First-principles data

formula	space group	functional	mean atomic volume [A^3/atom]
GeSi$_{4}$As	R$\bar{3}$m	r²SCAN+D4	21.3
Sr3Te2Br2	R-3m	r²SCAN+rVV10	35.8